* GeV(BO₃)₂ (space group R3̄): r²SCAN+U distance between the nearest boron and oxygen atoms 1.38 Å, distance between the nearest germanium and oxygen atoms 1.90 Å, distance between the nearest vanadium and oxygen atoms 2.17 Å
* NaClF₂ (space group P6₃/mmc): DFT-r2SCAN me* (∥ ab) 1.9 mₑ, effective electron mass in the c direction 0.54 mₑ
* CsBaTaS₄ (space group P2₁/m): r²SCAN+rVV10 computed smallest valence-to-conduction band separation at the same k-point 3.04 eV, computed band gap including spin-orbit coupling 2.98 eV
* V₂Co₁₂P₇ (space group P6̄): DFT-r2SCAN distance between the nearest cobalt and phosphorus atoms 2.11 Å, distance between the nearest vanadium and phosphorus atoms 2.66 Å